Calculated properties

MgV8O20 (Pm) | HSE06 | conduction-band effective mass 3.50 m_0
Rb5PSe4F2 (Amm2) | r2SCAN+rVV10 | conduction-band effective mass 0.93 m_0
Bi2AlCrO6 (R3) | r2SCAN+U | conduction-band effective mass 0.47 m_0
Na2NiRh2S6 (C2/m) | r2SCAN | conduction-band effective mass 1.20 m_0